Computed values

With DFT-HSE06, we obtain for C10H8CdN6S2 (Cmce) a calculated VBM–CBM gap of 3.15 eV. Calculations on ScSbO3 (R3m) with DFT-r2SCAN yield a hole eff. mass (ab plane) of 1.6 m_e and a hole mass parallel to the c-axis of 12 m_e. With DFT-r2SCAN, we obtain for NiRh6Pt (P4/mmm) a L* of 91, a CIELAB a* of -1, a b* value of 4 and a C*ab of 4. Calculations on Sr2Ge2Se5 (P21/c) with r2SCAN+rVV10 yield an average electron effective mass of 0.50 m_e. Calculations on BiMgRuO6 (P-31c) with DFT-r2SCAN yield a Vzz at the Bi nucleus of 17.6 ×10²¹ V/m², a ηQ(Bi) of 0.10, a magnitude of the Bi quadrupole coupling constant of 180 MHz, a max. NQR freq. (Bi) of 30.0 MHz, a Vzz at the Mg nucleus of 0.39 ×10²¹ V/m² and a ηQ(Mg) of 0.42. Calculations on RaAcAgS3 (C2/m) with r2SCAN+rVV10 shifted to the HSE06 gap yield a n(0) of 2.34, a high-frequency dielectric constant of 5.46, an optical constant n at 589 nm of 2.50, a static electronic birefringence of 0.040, a 589 nm birefringence of 0.101 and a direct absorption edge (α = 1 μm⁻¹) of 2.37 eV. With r2SCAN+rVV10, we obtain for C19H14Au2Cl2NP (P-1) a minimum Au–Cl interatomic distance of 2.27 Å. Calculations on ordered Cu3Sn0.5Ge0.5 (Pmm2) with DFT-r2SCAN yield a smallest copper–copper separation d_min of 2.56 Å, a minimum Cu–Ge interatomic distance of 2.59 Å and a minimum Cu–Sn interatomic distance of 2.67 Å. With DFT-r2SCAN, we obtain for Cu6TiGeS8 (F-43m) a reflectivity (450 nm) of 36 %, a reflectivity (550 nm) of 28 %, a reflectivity (633 nm) of 29 % and a reflectivity (650 nm) of 30 %. With DFT-r2SCAN, we obtain for V6PtSi (Pm-3) an absorption cross section per unit volume of a small sphere in water from 400 to 700 nm of 10 μm²/μm³ and an absorption cross section per unit volume of a small sphere in water from 700 to 1350 nm of 2.5 μm²/μm³. Calculations on strontium magnesium tungstate (Sr2MgWO6) (C2/m) with r2SCAN + spin-orbit coupling yield a valence-band spin splitting of 0.00 meV, a valence-band linear Rashba/Dresselhaus spin-splitting coefficient of 0.00 eV Å, a CB spin splitting of 0.00 meV and a SOC-induced spin-splitting parameter α (conduction band) of 0.00 eV Å. Calculations on FeNbSe3 (P21/m) with r2SCAN+rVV10 yield an electronic density of states at the Fermi level N(EF) of 0.15 per eV per atom.